Simulation summary

Calculations on Br3 Rb1 V1 in P63cm, no. 185 with r²SCAN+U+rVV10 yield an isochoric specific heat capacity (298 K) of 0.321 kJ/(kg K).